{"formula": "I-42d MgSiAs2(110) on Pnma SrZnO2(101)", "xc": "r2SCAN+rVV10", "ideal work of separation (W_sep) [J/m²]": 0.808, "shortest interfacial contact distance [Å]": 1.97, "interface dipole potential [eV]": 1.55}
{"formula": "film of Ti3AlN (100) (Pm-3m) on C (0001) (P63/mmc)", "xc": "r2SCAN+rVV10", "ideal work of separation (W_sep) [J/m²]": 0.800, "shortest interfacial contact distance [Å]": 2.35, "contact potential difference Φ(Ti3AlN) − Φ(C) [eV]": -0.276}
{"formula": "film of CdSe (110) (F-43m) on RbLuO2 (0001) (R-3m), coincidence cell 2", "xc": "r2SCAN+rVV10", "ideal work of separation (W_sep) [J/m²]": 0.327, "shortest interfacial contact distance [Å]": 3.47, "interface dipole potential [eV]": 2.82}
{"formula": "film of Rb2PtS2 (011) (Immm) on La2O3 (0001) (P-3m1)", "xc": "r2SCAN+rVV10", "ideal work of separation (W_sep) [J/m²]": 0.502, "shortest interfacial contact distance [Å]": 2.78, "interface dipole potential [eV]": -1.11}